According to transition-state theory on rev-vdW-DF2//r²SCAN+rVV10, the reaction O-H* + Y(MeCp)3 → O-Y(MeCp)2* + MeCpH (Y(MeCp)3 = tris(methylcyclopentadienyl)yttrium) at a full inhibitor layer of (dimethylamino)trimethylsilane (bound by SiMe3(NMe2) + H* → SiC3H9* + C2H7N; 2.5 per nm²) on amorphous HfO2 with 6.7 OH per nm² (1.19 nm² cell, gas at 10 Pa) (remark: not checked against measurements; a surface atom is drawn up, over an unknown barrier; an unconfirmed saddle; one patch of a glass that a learned potential made; with estimated vibrations) has an Arrhenius activation energy of the surface reaction starting from the adsorbed state at 250 °C of 2.37 eV, a log k (base 10, k in s⁻¹) for the surface reaction from the adsorbed state at 250 °C of -11.8, a log10 k_r (reverse reaction, k_r in s⁻¹) at 250 °C of 7.3 and a log10 of the reactive sticking coefficient at 250 °C of -23.8.
According to r²SCAN+rVV10, the reaction [C4H11O3Si]H* + Hf(NMe2)4 → [C4H11O3Si]Hf(NMe2)3* + HNMe2 (Hf(NMe2)4 = tetrakis(dimethylamido)hafnium) at a full inhibitor layer of butyltrihydroxysilane (bound by Si(nBu)(OH)3 → SiC4H11O3* + ½ H2; 5.4 per nm²) on bare W(110) (1.48 nm² cell) (remark: not checked against measurements; from a constrained structure, not a true saddle) has a transition-state energy referenced to the reactants at infinite separation of 3.28 eV and a transition-state energy relative to the adsorbed state of 3.85 eV.
At the transition-state theory on r²SCAN+rVV10 level, HfCl4 adsorbed on a full inhibitor layer of (dimethylamino)dimethyl(octyl)silane (bound by SiMe2(nOct)(NMe2) + H* → SiC10H23* + C2H7N; 2.8 per nm²) on amorphous SiO2 surface with an OH density of 4.1 nm⁻² (1.45 nm² supercell) (remark: not checked against measurements; one patch of a glass that a learned potential made; the slab has a lower form; with estimated vibrations) shows an Arrhenius activation energy E_a,des for desorption of the intact molecule, T = 250 °C of 0.54 eV, a log₁₀ of the Arrhenius prefactor for desorption of the intact molecule, in s⁻¹, at 250 °C of 16.5, a lg(k_des/s⁻¹), molecular desorption, T = 150 °C of 10.0, a lg(k_des/s⁻¹), molecular desorption, T = 250 °C of 11.2 and a lg(k_des/s⁻¹), molecular desorption, T = 350 °C of 12.1.
According to transition-state theory on optB88-vdW//r²SCAN+rVV10, (benzene)(1,3-cyclohexadiene)ruthenium adsorbed on a full inhibitor layer of aniline (bound by aniline → C6H6N* + ½ H2; 5.4 per nm²) on bare Cu(111) slab (1.48 nm² supercell) (remark: not checked against measurements; with estimated vibrations) has a lg(k_des/s⁻¹), molecular desorption, T = 150 °C of 11.9.